r²SCAN+rVV10 predicts that the 180° (010) wall between ferroelectric domains of Pca21 orthorhombic Hf0.964Si0.036O2 (tetragonal pattern in antiphase across the wall, in-register polar layers, local Pbca (space group 61) arrangement, 168-site random-alloy model, one configuration only) (remark: not checked against measurements) has a mean domain-wall migration barrier for a flat wall moving one step, oxygen staying in its cation tetrahedron of 521 mJ/m².